Computed values

| Crystal | Space group | Method | Remark | ΔE_f [eV/atom] |
|---|---|---|---|---|
| In3AlP3As | P3m1 | rSCAN | doubtful: it includes the strain energy of another functional's geometry | -0.44 |